First-principles data

Pca2_1 Hf$_{0.5}$Zr$_{0.5}$O$_2$ (010) slab in vacuum (6 cation layers), polar axis c, Hf and Zr in alternate planes, with 2 H2O taken up on each face per 27 Å² cell by r2SCAN+rVV10 (remark: not checked against measurements) => mean bond length in cation plane 1 from each surface, averaged over both sides 2.132 Å, mean bond length in cation plane 2 from each surface, averaged over both sides 2.140 Å, mean bond length in cation plane 3 from each surface, averaged over both sides 2.140 Å
Pca2_1 HfO$_2$ (011) slab in vacuum (8 cation layers), polar axis c, with 1 × (O replaced by N on the positive face and H⁺ added on the negative face) per 37 Å² cell by r2SCAN+rVV10 (remark: not checked against measurements) => layer-averaged bond length for cation layer 1 (layer 1 at the positive polar face) 2.074 Å, layer-averaged bond length for cation layer 2 (layer 1 at the positive polar face) 2.147 Å, layer-averaged bond length for cation layer 3 (layer 1 at the positive polar face) 2.137 Å, layer-averaged bond length for cation layer 4 (layer 1 at the positive polar face) 2.130 Å, layer-averaged bond length for cation layer 5 (layer 1 at the positive polar face) 2.131 Å, layer-averaged bond length for cation layer 6 (layer 1 at the positive polar face) 2.130 Å